[DFT (r2SCAN)] Ba3Sr2Au3 (Cm): mean Bader basin volume (Ba) = 41.9 Å³, mean Bader basin volume (Sr) = 36.3 Å³, mean Bader basin volume (Au) = 54.7 Å³
[DFT (r2SCAN)] Ag3Sc3TiS8 (R-3m): computed least direct gap = 0.94 eV
[r²SCAN+rVV10] C18H24Cl2N4O2 (P-1): energy of formation = -0.28 eV/atom
[r²SCAN+rVV10] CsI2Br (Pnma): shear modulus = 6.1 GPa, Young's modulus = 15.5 GPa, Poisson ratio = 0.28, density = 4.55 g/cm³, hydrostatic bulk modulus = 11.9 GPa, universal anisotropy index = 0.80